Crystal	Space group	Functional	Result
ScInN2	R-3m	DFT (PBEsol)	stiffness matrix element C13 102.3 GPa; stiffness matrix element C33 358.9 GPa; stiffness matrix element C44 86.00 GPa
MoSeTe	P63mc	rev-vdW-DF2	stiffness matrix element C13 12.94 GPa; stiffness matrix element C33 52.19 GPa; stiffness matrix element C44 19.21 GPa; polycrystalline Poisson's ratio ν (Hill average) 0.205